- a-InGaZnO<sub>4</sub> cooled at a rate of 3 × 10¹² K/s, In atom (with a share of the trapped electrons; neighbours O at 2.06, 2.11, 2.14 and 2.25 Å; nearest metal Ga at 2.77 Å; 1.98 Å from the defect) at an O vacancy (charge 0; the missing O was bonded to 2 In, 1 Ga and 1 Zn; nearest metals Ga at 1.5 Å, Zn at 1.8 Å, In at 2.0 Å, In at 2.5 Å and Zn at 3.3 Å): r²SCAN (remark: a learned potential made the glass) excess s-electron population in the atomic sphere over that of the same atom in the absence of the defect 0.05